Calculated properties

## rhombohedral Hf2CSn (R3m, #160)
HSE06 hybrid DFT results
density of states within about 0.4 eV of the Fermi level: 0.270 states/eV per atom

## ζ-Sn3Cu10 (P6_3/m, #176)
HSE06 hybrid DFT results
density of states within about 0.4 eV of the Fermi level: 0.177 states/eV per atom

## (110)-oriented tetragonal Ru2VMg surface (P4/mmm, #123), 8.4 Å slab
HSE06 hybrid DFT results
theoretical band gap: 0.00 eV

## monoclinic Bi2InMgPd8Mn4 (C2/m, #12)
r2SCAN meta-GGA results
volume: 16.8 Å³/atom